r²SCAN+rVV10 run on MgNiFeSnSe4 (Pm) finished: heat of formation = -0.60 eV atom⁻¹
r²SCAN run on MnZr3N5 (P1) finished: ρ_calc = 5.77 g/cc, E_compound − E_competing phases = 84 meV atom⁻¹, cohesion energy = 6.37 eV atom⁻¹
HSE06+D3 run on FeBr2 (Pnnm) finished: calculated bandgap energy = 3.58 eV
r²SCAN run on K2NaNi3O6 (P-1) finished: calculated bandgap energy = 1.22 eV
r²SCAN run on Mo6Co5Si7(010) slab (Ama2), spin-unpolarized finished: surface energy = 2.45 J/m2
r²SCAN run on BaFe2S4 (P4/nbm), (100) surface finished: surface energy = 0.27 J/m2
PBEsol run on ZnGa2S4 (Fd-3m) finished: ρ_calc = 4.31 g/cc, E_compound − E_competing phases = 79 meV atom⁻¹ [observed: ZnGa2S4 (defect chalcopyrite (uncertain)): density = 3.8 g/cm³]
r²SCAN+rVV10 run on Sc2TaS5 (C2/m) finished: heat of formation = -1.75 eV atom⁻¹
r²SCAN+rVV10 run on MgZrTe3 (I4_1/amd) finished: heat of formation = -0.97 eV atom⁻¹
GW (G0W0 from r²SCAN) run on MgAl2SiN4 (Pc) finished: calculated bandgap energy = 6.20 eV
r²SCAN+U+rVV10 run on YVI5 (P-1) finished: calculated E_g (direct) = 2.45 eV
HSE06 run on GeMoO4 (P2/c) finished: calculated E_g (direct) = 1.10 eV
r²SCAN run on Ni3Ga2As (Pnma), (120) surface, no spin finished: work function = 4.69 eV
r²SCAN+rVV10 run on Tl9BiTe6 (I4/m), (310) surface finished: surface energy = 0.38 J/m2
r²SCAN run on YAgO2 (P6_3/mmc) finished: average volume per atom = 16.5 A^3/atom
r²SCAN run on Ba2Cu2Se3 (C2/m) finished: calculated E_g (direct) = 1.41 eV
r²SCAN+U run on Cr2NbO6 (Pbcn) finished: heat of formation = -2.51 eV atom⁻¹
HSE06 run on La2FeMoO6 (P2_1/c) finished: ρ_calc = 6.85 g/cc
r²SCAN+rVV10 run on Ag2ZnSnS3 (C2) finished: net magnetic moment μ = 0.00 μB/atom
r²SCAN run on YMnNiSi2 (P4/nmm) finished: net magnetic moment μ = 0.00 μB/atom
r²SCAN+rVV10 run on PAt3O4 (P2/c) finished: average volume per atom = 24.1 A^3/atom
r²SCAN run on Ba4Mn2TaSbO11F (Cmc2_1) finished: bulk modulus B = 114 GPa
r²SCAN run on Y3VAl12C12(0001) slab (P-3m1) (remark: may be polar) finished: surface energy = 1.78 J/m2
PBEsol run on MoMn2C(011) slab (Cmcm), spin-unpolarized finished: work function = 5.00 eV